amorphous In-Ga-Zn oxide (In:Ga:Zn = 1:1:2), Ga atom (bonded to 4 O; 3.98 Å from the defect) at an O vacancy holding one H (charge +1; as H on metal; the missing O was bonded to 1 In and 2 Zn; nearest metals Zn at 1.9 Å, Zn at 1.9 Å, In at 2.8 Å, Ga at 3.2 Å and Ga at 3.4 Å) by r²SCAN (remark: not checked against measurements; a learned potential made the glass; without the cell's charged background, about 0.2 eV higher per unit of positive charge; with the core hole its sign may differ) → initial-state Ga 1s binding-energy shift (relative to its element's mean in the defect-free film) 0.45 eV, initial-state Ga 1s binding-energy shift (relative to the same atom without the defect) 0.09 eV
polar orthorhombic ZrO2 (space group 29) with cation-site La at 6.25% and compensating O vacancies on 1.56% of the O sublattice, epitaxially strained to the (001) plane of the polar phase at -2% biaxial strain, in its own lowest-energy orientation, single Zr30La2O63 SQS by GGA-PBEsol (remark: not checked against measurements) → shortest edge of the pseudocubic cell 4.975 Å, middle edge of the pseudocubic cell 5.179 Å, longest edge of the pseudocubic cell 5.307 Å
aqueous-phase Si-N cleavage by HF + H3PO4 in Si(NH2)(OH)2-NH2 (SiN cluster model), explicit solvation by 3 extra waters, 1 molar etchant in preassociated form, associative channel by B3LYP-D4/C-PCM (remark: this method missed its lab check; ωB97M-V's Si-N barriers are far below those from measured etch rates) → Gibbs energy rise at 25 °C (between the two points that set ωB97M-V's barrier) 47.4 kJ/mol
ZrB2 (#191), Sb diffusion by exchange with a vacancy, occupying the Zr lattice site, associated with a missing Zr atom by RPBE on r2SCAN geometries (remark: not checked against measurements; may not be converged with the cell's size) → solute-vacancy binding energy (positive if they attract) 0.60 eV
CoFe (#221), under (110)[1-11] shear, all other stress components relaxed by GGA-PBEsol (remark: this method missed its lab check) → ideal shear strength (first peak of the true stress) 7.79 GPa, ratio of the ideal strength to the shear modulus 0.108
H-terminated Si(110) (apart from the reaction site), band of the Si-H stretch of SiH bonded to three Si (3 modes per cell) beside the reacting site before the step SiHCl3(g) → SiHCl2* + Cl* (at two bonded surface atoms (bare Si and bare Si)), cell area 1.3 nm² by GGA-PBEsol (remark: not checked against measurements; rough, from few k-points) → infrared intensity (per cell, summed over both in-plane directions) 190 km/mol
hexagonal La2O3, complex of an Al-for-La substitution and a H interstitial defect, charge 0, spin 1/2, about C1 symmetry, nucleus: La with 7 O at 2.33 to 2.76 Å, 6.75 Å from the atom with the most spin by r2SCAN on HSE06 geometries (remark: this charge is never the stable one; the cell is far too small for this state; the isotropic part lacks core polarization) → isotropic ¹³⁹La hyperfine coupling a 19.7 MHz, axial ¹³⁹La hyperfine coupling b (A∥ = a + 2b) -0.39 MHz
bare Ta(110), ordered monolayer of the carboxylic acid C7HF5O2 (R-COOH → RCOO* + ½ H2, R = pentafluorophenyl), 3.26 molecules per nm², 2 per cell by optB88-vdW on rev-vdW-DF2 geometries (remark: this kind of calculation missed its lab check; such changes were mostly too negative; noisy by about 0.05 eV; a carboxylate has bent over, and binds through its carbon too) → change in work function on coating 0.09 eV
interstitial hydrogen near the interfaces of a Hf0.5Zr0.5O2/SiO2 bilayer dielectric on Si(001), 0.7 Å into the amorphous SiO2 from interface 2, the first interface of SiO2 with Hf0.5Zr0.5O2, bonded to 1 O at charge +1, bonded to 1 Hf at charge -1, Fermi level at the VBM of Si, against H2 molecules by HISS (remark: one site in one model; not checked against measurements) → formation energy (charge +1) -0.65 eV
Sn–O bond cleavage in Sn(CH3)(OH)2-OSn(OH)2CH3 (tin-oxo photoresist cluster model) by H3PO4 in aqueous solution, microsolvated by 3 extra waters, 1 mol/L etchant, metal binds the entering ligand first by ωB97M-V/SMD//B3LYP-D4 (remark: this method missed its lab check; a deeper minimum may come first, from which it would be higher; rough, as its top isn't a saddle; the metal has fewer neighbors than in many solids, so may react far more easily than its film; the metal may hold too few waters; ωB97M-V's barriers on metals are below measured ones; forms with a further bridge, which can be much lower, were left out) → Gibbs energy barrier at 25 °C (largest rise from the reactants or any minimum reached first) 26.2 kJ/mol
Ru (#194), Mo_Ru-O_i pair, 96-site supercell, pair separation 3.12 Å, 2 common host neighbors, O coordinated by 4 Ru by RPBE on rescaled r2SCAN geometries (remark: not checked against measurements) → binding energy (positive if they attract) -0.035 eV
atomic H adsorbed on Al-terminated γ-TiAl(110) precovered with 8.8 H per nm², surface cell area 1.37 nm² by rev-vdW-DF2 → shortest bond from adsorbate H to surface Al 1.85 Å, shortest bond from adsorbate H to surface Ti 1.91 Å
Si3N4(0001) (β phase, starting termination 6.0 F/nm² and 6.0 NH/nm², then N → 3 F at 1.3 sites/nm²), 1.50 nm² surface cell by r2SCAN+rVV10 (remark: a rebuilt layer, which a real surface needn't reach) → number of broken back bonds in the cell 2
amorphous SiO2 on amorphous InGaZnO4, added Cl atom (bonded to 1 Zn at 2.38 Å, 1 Ga at 2.39 Å and 1 In at 2.49 Å; 3.3 Å into the amorphous InGaZnO4 from the interface) at an O vacancy with added Cl (charge +1; 3.3 Å into the amorphous InGaZnO4 from the interface) in a stack by HSE06 ΔSCF (remark: atoms' shifts narrowly missed their lab check; one small model of the interface; includes a wider rearrangement of the stack) → core-level Cl 2p3/2 binding energy (from the valence band maximum of amorphous InGaZnO4, calibrated to one measured line) 197.07 eV
monoclinic HfO2 (#14), complex of a Sn-for-Hf substitution and the O self-interstitial, charge -1, spin 1/2, about C1 symmetry, nucleus: O with 1 O at 2.04 Å and 3 Hf at 2.08 to 2.20 Å, 2.04 Å from the atom with the most spin by DD-PBE0 on HSE06 geometries (remark: this charge is never the stable one) → isotropic ¹⁷O hyperfine coupling a -50.4 MHz, axial ¹⁷O hyperfine coupling b (A∥ = a + 2b) -63.7 MHz, quadrupole coupling eQVzz/h of ¹⁷O -4.02 MHz, net spin on the atom (in its Voronoi cell) 0.376 electrons
α-cristobalite SiO2(101) with 4.9 single silanols per nm², etch step (*O)3SnF + HF(g) → (*O)2SnF2···*OH (HF adding across the Sn-O back bond; Sn in place of the reacting Si atom), 1.63 nm² cell by rev-vdW-DF2//r2SCAN+rVV10 (remark: r2SCAN+rVV10 missed its lab check on barriers; the product has a lower form) → reverse barrier 0.43 eV